DFT results

Calculations on Cd2HgC3N6 [C2/m] with HSE06 (remark: doubtful: the cell and its end members may not have kept one structure) yield a CdCN₂–HgCN₂ mixing energy (R-3m endmembers as reference) of -0.228 meV atom⁻¹.